Computed values

1. tetragonal Cd2SnGeAs4 in I-42m, +4.5% shear deformation between [110] and [001]: DFT-LDA calculated band gap 0.00 eV